DFT results

When Rh3 Zr7 (P6₃mc) is calculated with r2SCAN, the density ρ is 7.54 g/cm^3, the decomposition energy (negative if stable) is 0 meV/atom, the cohesive energy per atom is 6.15 eV per atom and the D(E_F) is 0.95 per eV per atom.
We ran r²SCAN+rVV10 on Ge1 Te6 Ti1 (C2/m) and found that its density ρ is 6.08 g/cm^3, its decomposition energy (negative if stable) is 63 meV/atom, its cohesive energy per atom is 3.28 eV per atom and its D(E_F) is 0.28 per eV per atom. In experiments on Ge1 Te6 Ti1 (monoclinic), the density is 6.39 g/cm³ (single crystal, 113 K, X-ray density).
When Ba1 Hg1 Se4 Ti1 (Ama2) is calculated with r2SCAN, the density ρ is 5.47 g/cm^3, the decomposition energy (negative if stable) is 27 meV/atom and the cohesive energy per atom is 3.78 eV per atom.
When O1 Se1 Zr1 (P2₁3) is calculated with r2SCAN, the density ρ is 6.19 g/cm^3, the decomposition energy (negative if stable) is 34 meV/atom and the cohesive energy per atom is 6.31 eV per atom.
We ran r²SCAN+rVV10 on CaHSeI (Ima2) and found that its density ρ is 3.56 g/cm^3 and its cohesive energy per atom is 3.42 eV per atom.
When Mg2NCl (I-42d) is calculated with r2SCAN, the density ρ is 2.31 g/cm^3 and the cohesive energy per atom is 3.65 eV per atom.
When thallium aluminum molybdate (TlAlMo₂O₈) (P3̄) is calculated with r2SCAN, the density ρ is 4.68 g/cm^3 and the cohesive energy per atom is 5.56 eV per atom.
We ran r²SCAN+rVV10 on L-antimony(III) oxyfluoride (Pnma) and found that its density ρ is 4.82 g/cm^3, its decomposition energy (negative if stable) is 34 meV/atom and its cohesive energy per atom is 4.09 eV per atom.
When Ti2H3 (Pn-3m) (no spin) is calculated with r2SCAN, the density ρ is 3.95 g/cm^3, the cohesive energy per atom is 3.76 eV per atom and the D(E_F) is 0.586 per eV per atom.
We ran r2SCAN on O2 Sr1 Tl2 (P3̄m1) and found that its density ρ is 8.23 g/cm^3, its decomposition energy (negative if stable) is -32 meV/atom and its cohesive energy per atom is 3.95 eV per atom.
When bismuth tellurobromide (BiTeBr) (P3m1) is calculated with r²SCAN+D4, the density ρ is 6.48 g/cm^3 and the decomposition energy (negative if stable) is -38 meV/atom. Measurements on BiTeBr (P3m1) find a density of 6.65 g/cm³.
When Hg1 Mg2 Pb2 Pd5 (R3m) is calculated with r2SCAN, the density ρ is 11.18 g/cm^3, the cohesive energy per atom is 3.42 eV per atom and the D(E_F) is 0.395 per eV per atom.